First-principles data

1. protolytic elimination of HF from SiHF3 + H2 to form SiH2F2 in the gas phase: ωB97X-D3(BJ) Si–F bond distance (reacting bond, first reactant) 1.58 Å, Mayer bond order of the reacting Si-F bond in the first reactant 1.16, Hirshfeld charge of Si in the first reactant 0.61 e, H-H bond length (reacting bond, second reactant) 0.76 Å, H–H Mayer BO (reacting bond of reactant 2) 1.00
2. amorphous In-Ga oxide (In:Ga = 1:1), O atom (bonded to 3 In and 1 Ga; 3.32 Å from the defect) at an O vacancy holding two H (charge +2; as one H on metal and a hydroxyl; the missing O was bonded to 2 In and 2 Ga; nearest metals Ga at 2.0 Å, In at 2.3 Å, Ga at 2.3 Å, In at 3.0 Å and In at 3.3 Å): DFT (r2SCAN) (remark: such values missed their lab check; a learned potential made the glass) ¹⁷O QCC (C_Q) 4.26 MHz, quadrupolar asymmetry 0.56
3. germanium (Ge), As_Ge-C_Ge associate, total magnetic moment 0 μB for q = +1 and 1 μB for q = 0: r2SCAN + one-dimensional multiphonon theory with HSE06 coupling (remark: a lower electronic state was found; the pair isn't bound at some charges; other routes probably dominate; such values missed their lab check badly, and real capture can be far faster) hole capture cross section by direct multiphonon emission at 300 K for the defect in charge state 0 2.7e-20 cm²
4. aqueous HCl etching of the Hf–O bond of Hf(OH)3-OY(OH)2(H2O) (cluster model of doped/mixed HfO2), 3 more waters included explicitly, 1 mol dm⁻³ etchant with its components already associated, metal first takes up the new ligand: PBE0-D3(BJ)/SMD//B3LYP-D4 (remark: this method missed its lab check; the metal has fewer neighbors than in many solids, so may react far more easily than its film; the metal may hold too few waters; ωB97M-V's barriers on metals are below measured ones; forms with a further bridge, which can be much lower, were left out) log10 of the per-bond transition state theory rate in s⁻¹ at 25 °C with 1 M preformed etchant complex 2.9
5. gaseous c-C4F8, name: octafluorocyclobutane: binary-encounter-Bethe (BEB) theory on G0W0 levels//ωB97X-D3(BJ) (remark: not checked against measurements) electron ionization (EI) cross-section peak energy 118 eV
6. activated complex through which Ta(CH3O)5 and Si2H6 exchange ligands in the gas phase to form TaH(CH3O)4 and CH3OSiH2SiH3, on the singlet surface: ωB97X-D3(BJ) distance between the Ta and O atoms of the bond being broken 2.11 Å, Mayer bond order of the breaking Ta–O bond 0.49, distance between the Si and H atoms of the bond being broken 1.61 Å, Mayer bond order of the breaking Si–H bond 0.56, bond-forming Ta···H distance 2.01 Å, Mayer's bond order for the nascent tantalum-hydrogen bond 0.35
7. amorphous indium gallium oxide with an atomic In:Ga ratio of 1:2, In atom (bonded to 6 O at 2.12 to 2.36 Å), pristine, quenched model 6: r2SCAN with semicore states (remark: such values missed their lab check, which had only other elements; a learned potential made the glass) indium-115 quadrupolar coupling C_Q -168 MHz
8. acac ligand loss from Al(acac)* to give Al* + acac* on Rh(100), acac: acetylacetonate: harmonic transition-state theory on optB88-vdW//rev-vdW-DF2 (remark: the same calculation in rev-vdW-DF2 missed its lab check on barriers; DFT didn't follow the whole path) log10 of the forward rate constant in s⁻¹ at 200 °C 2.7, log10 of the forward rate constant in s⁻¹ at 300 °C 4.5, log10 of the forward rate constant in s⁻¹ at 400 °C 5.9, log10 k_b (s⁻¹ per site, unit coverages) at 300 °C 9.5